DFT results

[r2SCAN meta-GGA] CdRh2O4 [Fd-3m], (111) surface, ending in half a plane of Rh over Cd, from the bulk band edges: ionization potential = 4.01 eV